Compound, Symmetry, System, Theory, Volume [A^3/atom]
InVSe2, P-6m2, -, GGA-PBEsol, 20.8
Ge6S3Se2Te, C2/m, -, r²SCAN, 22.8
Na2BaS2, P-3m1, -, PET-MAD-S 1.6 (machine-learned potential), 26.8
ordered Zn0.8Hg0.2Te, R3m, -, PBEsol0+SOC, 29.0
AgCuCdGeSe3S, P1, -, SOGGA, 22.9
ordered Sn0.5Si0.5PbO4, Immm, -, r²SCAN, 11.9
Mg3Cd3S4Te2, P3m1, -, r²SCAN, 27.4
ordered AlP0.25As0.75, Amm2, P = 6 GPa, GFN1-xTB (tight binding), 20.0
Fr2Au6Se3S, Cm, -, GGA-PBEsol, 30.1
B1 barium oxide, -, -, rigid-ion Morse (force field), 20.8
IrPt5Ni3, P31m, -, PET-OMat-S (machine-learned potential), 14.1
ordered Cd0.75Zn0.25Se0.75Te0.25, Pm, -, PET-OMat-S (machine-learned potential), 29.8